Computed values

Within RPBE, a Be₂NiCo(110) slab [Fm3̄m] is found to have an adsorption energy of atomic chlorine at the GGA-RPBE level of -1.25 eV, an OH adsorption energy (RPBE) of -0.85 eV and a RPBE adsorption energy difference ΔE_Cl − ΔE_OH of -0.40 eV. Within RPBE, a Sn₃Ti₂Hf₃(0001) slab [P6₃/mcm] is found to have an adsorption energy of atomic chlorine at the GGA-RPBE level of -2.23 eV, an OH adsorption energy (RPBE) of -2.01 eV and a RPBE adsorption energy difference ΔE_Cl − ΔE_OH of -0.22 eV.